crystal	symmetry	theory	remark	m$_e$* [m₀]
RbAlS$_2$	#15	GGA-PBEsol	-	0.32
Cs$_2$Rb$_2$Ag$_3$AuS$_2$Se$_2$	#1	HSE06	doubtful: the cells may differ in a second way, such as a distortion that only some of them made, so their differences needn't come from the stated change	0.53
PdPbF6	R-3m	r2SCAN+rVV10	-	0.69
ordered Hf$_{0.8}$Zr$_{0.2}$SSe	#8	r2SCAN+rVV10	doubtful	0.58